Computed values

DFT (LDA) predicts that BaSrAu3Al4As (Pmm2) has a formation energy of -0.7 eV/atom.
WC predicts that Co4Si (I4/m) (non-spin-polarized) (remark: doubtful: it includes the strain energy of another functional's geometry) has an energy difference ΔE relative to the calculation started from ferromagnetic (FM) order of 2.68 meV per Co atom.
DFT (r2SCAN) predicts that Ti2TaNb5 (P42/mmc) has a density ρ of 8.682 g cm⁻³, a mean nearest-neighbour (NN) spacing of 2.839 Å, a unit cell dimension a of 6.564 Å, a c-axis length of 6.580 Å and an average nearest-neighbor distance at the 8-coordinate Nb site of 2.845 Å.
TM predicts that K6Bi2SC4O16 (Fd-3) (remark: doubtful: it includes the strain energy of another functional's geometry) has a formation energy of -1.5 eV/atom.
DFT (r2SCAN) predicts that Ru2CoCu5 (P3m1) has a volume of 12 Å³ per atom.
rev-vdW-DF2 gives TiSSe (Cm) a formation energy of -1.2 eV/atom.
GW (G0W0@r²SCAN) predicts that KMg4PAs2 (P4/mmm) (at 4 GPa) has a theoretical electronic band gap of 1.8 eV.
TASK predicts that COS (R3m) (+2% (10-10) biaxial strain) (remark: doubtful) has a direction-averaged hole mass m_h (harmonic mean) of 5.154 m0.
PET-MAD-S 1.6 (machine-learned potential) predicts that Ta3Nb7 (C2/m) (-0.5% (010) biaxial strain) has an elastic strain energy of 0.280 meV atom⁻¹ and an average in-plane stress (σ_xx + σ_yy)/2 (tensile > 0) of -0.487 GPa.
DFT (PBEsol) predicts that RbUF6 (R-3) has an elastic stiffness coefficient c44 of 4.08 GPa, a max. atomic spin moment m_s of 1.068 Bohr magnetons, a ν (Hill average) of 0.255, a speed of sound (longitudinal, polycrystalline) of 2.103 km/s, an isotropic aggregate V_S of 1.207 km/s and a θ_D^el of 153.6 K.
DFT (LDA) predicts that GeS2 (Pa-3) (remark: doubtful: it includes the strain energy of another functional's geometry) has a structural energy difference relative to the P3121 form of 199.5 meV atom⁻¹.
DFT (PBEsol) gives MgZnS2 (P-4m2) (-0.75% (001) biaxial strain) a theoretical electronic band gap of 2.6 eV.